Computed values

Formula, Space group, System, Functional, Result
Cs3Ag2O4, Cmcm, compare: mixture, DFT (PBE), volume per atom (PBE) 23.97 Å³/atom; ΔEf (PBE) -0.775 eV atom⁻¹; max. atomic moment μ_max (PBE) 0.31 μB
ScPt2Al, Fm-3m, compare: mixture, DFT (PBE), volume per atom (PBE) 16.34 Å³/atom; ΔEf (PBE) -1.108 eV atom⁻¹